Calculations on a surface Hf atom (bonded to 5 O and F, and to Cl of the adsorbate; 3.2 Å below the adsorbate-free surface's top heavy atom) beside reacted HCl (split into Cl (on Hf) and H (on O)) on amorphous HfO$_{2}$ with 6.7 F atoms/nm² (surface coverage 0.84 nm⁻²) with HSE06 ΔSCF on r2SCAN+rVV10 geometries (remark: its lab check passed, but had no case like this; one small patch, and a learned potential made the glass; the surface is metastable, as it has a lower form; its calibration, in a metal, may not carry over; other products may be lower; less sure for a transition metal in a compound) yield a core-level Hf 4f7/2 binding energy (from the vacuum level of the adsorbate-free surface, calibrated to one measured line) of 22.41 eV.